Calculated properties

With HSEsol, we obtain for tetragonal Li2BrCl (space group P4/mmm) (remark: doubtful: it includes the strain energy of another functional's geometry) an excess enthalpy over a mechanical mixture of Fm-3m LiCl and Fm-3m LiBr of 16.95 meV per atom.